Computed values

SiF2(CH3)2(ads) on Pt(111) | optB88-vdW//rev-vdW-DF2 (remark: the same calculation in rev-vdW-DF2 missed its lab check on binding energies) | harmonic free energy of adsorption at 10 Pa (200 °C) 0.63 eV | harmonic free energy of adsorption at 10 Pa (300 °C) 0.86 eV | harmonic free energy of adsorption at 10 Pa (400 °C) 1.08 eV